Compound; Symmetry; Functional; E(lowest non-FM order) − E(FM) [meV per magnetic atom]
K2LiFe3Se4; Cm; r2SCAN; -21
calcite-type VBO3; -; PBE; 37
LiCuNiF6; R-3; r²SCAN+rVV10; -126
FeClF; P21; r²SCAN+U; -17
Ba3SrCuO5; Cmcm; r2SCAN; -76.2
CdNiF4; P2/c; r²SCAN+U; -3.7
BaMnCuAs2; I-4m2; r2SCAN; 81
LaGdO3; P3m1; r2SCAN; -1